HfScSi4Zr4 (space group #83)
functional: r2SCAN
μ0M: 0.074 T
spin polarization of the density of states at the Fermi level: 12 %

Sr2SnGe2 (space group P4/mbm)
functional: HSE06
calculated Eg: 0.00 eV